PBEsol run on tetragonal Sr2LaO3 (I4/mmm, #139), wavelength: 633, thickness: 10 finished: least plasma energy over polarisations = 3.56 eV, ratio of the second-greatest to the greatest of the three principal plasma energies = 1, width of the clear window above the lowest plasmon = 0.37 eV, reflectance at 633 nm = 15 %, plasmonic quality −ε1/ε2 at 633 nm = 0.00, lightness L* = 29